Task: estimate the EAM (force field) result for WMo2 in Fmmm (-2% uniaxial strain along [010]).
Answer: volume per atom 15.6 A^3/atom

Task: estimate the GGA-PBE result for Li₈VO₆ in R3̄ ((0001)-plane biaxial strain: -1%).
Answer: volume per atom 8.2 A^3/atom

Q: What does GGA-PBEsol give for Co3NiSi8 in Pm-3m (at 4 GPa)?
A: The volume per atom is 12.4 A^3/atom.

Q: What does GGA-PBE give for ZrW₂Mo in P2/m?
A: The volume per atom is 17.1 A^3/atom.

Task: estimate the MACE-MPA-0+D3(BJ) (machine-learned potential) result for ZrTi₅N₄O₆ in Cm ((001)-plane biaxial strain: -0.5%).
Answer: volume per atom 11.9 A^3/atom

Q: What does PBE+U give for CsHgFeF6 in Imma?
A: The volume per atom is 18.4 A^3/atom.

Task: estimate the GGA-PBE result for HfZr₃O₈ in Amm2 ((001)-plane biaxial strain: -0.75%).
Answer: volume per atom 11.3 A^3/atom

Q: What does SevenNet-0 (machine-learned potential) give for InGaNAs in R3m?
A: The volume per atom is 20.0 A^3/atom.

Task: estimate the SevenNet-0 (machine-learned potential) result for PbCaTi₂O₆ in I4̄2m.
Answer: volume per atom 12.0 A^3/atom

Q: What does GGA-PBEsol give for AuPb2Sn2 in Ccc2?
A: The volume per atom is 26.6 A^3/atom.

Q: What does GGA-PBEsol give for TaVCo6 in P-6m2?
A: The volume per atom is 11.0 A^3/atom.

Q: What does r2SCAN+D4 give for Cd₂SSe in P4/mmm (-0.8% [001] uniaxial strain)?
A: The volume per atom is 21.3 A^3/atom.